Computed values

- (001)-oriented tetragonal InZn₂AgTe₄ surface in I4̄2m, top layer half a plane of Zn, then 2 Te, from the bulk band edges: r2SCAN+rVV10 electron affinity 4.00 eV